rhombohedral B6N5P [#146], -3.6% biaxial strain in the (0001) plane, other dimensions held
functional: PBE
hole effective mass (harmonic mean over directions): 0.759 m0

monoclinic InSbS3 [#12]
functional: TPSS
hole effective mass (harmonic mean over directions): 0.698 m0

trigonal TiZrHfO6 [#156]
functional: PBE
hole effective mass (harmonic mean over directions): 0.718 m0

Cd2Zn6S5Se3 [P3m1], +0.5% biaxial strain in the (11-20) plane
functional: PBEsol
hole effective mass (harmonic mean over directions): 0.365 m0
strain energy: 0.299 meV atom⁻¹
average in-plane stress (tensile positive): 0.581 GPa

orthorhombic Ti2LaNaO6 [#25]
functional: r2SCAN
remark: doubtful
hole effective mass (harmonic mean over directions): 1.385 m0

Zn2SnSiO6 [R3]
functional: LDA
remark: doubtful
hole effective mass (harmonic mean over directions): 2.822 m0

hexagonal SrKCO3F [#187], -2% biaxial strain in the (0001) plane
functional: PBEsol
remark: doubtful
hole effective mass (harmonic mean over directions): 1.553 m0

rhombohedral Sn2Rb2O3 [#166], +1% biaxial strain in the (0001) plane
functional: PBE
remark: doubtful: the differences between the cells may be largely numerical noise or rounding
hole effective mass (harmonic mean over directions): 0.258 m0

orthorhombic TaScPb2O6 [#25]
functional: LDA
remark: doubtful
hole effective mass (harmonic mean over directions): 0.536 m0

tetragonal WSnO5 [#107], at 6 GPa
functional: LDA
remark: doubtful
hole effective mass (harmonic mean over directions): 1.463 m0

tetragonal TiSi3O8 [#115]
functional: PBEsol
remark: doubtful
hole effective mass (harmonic mean over directions): 1.545 m0

triclinic ReMnS4 [#2]
functional: PBE+D3(BJ)
remark: doubtful
hole effective mass (harmonic mean over directions): 1.330 m0